Compound  Symmetry  Functional  Polycrystalline longitudinal elastic wave velocity v$_{l}$ [km s⁻¹]  Polycrystalline transverse sound velocity [km s⁻¹]  θ$_{D}$ from elastic constants [K]
Sn$_{5}$SiGe$_{6}$  P31m, no. 157  PBEsol  4.327  2.495  274.4